DFT results

| crystal | space group | functional | remark | highest zone-center phonon [cm⁻¹] |
|---|---|---|---|---|
| 1T-niobium(IV) selenide | P-3m1 | r2SCAN+rVV10 | without LO-TO splitting | 310 |
| Sc3InAl2N6 | Cm | SevenNet-l3i5 (machine-learned potential) | without LO-TO splitting | 693 |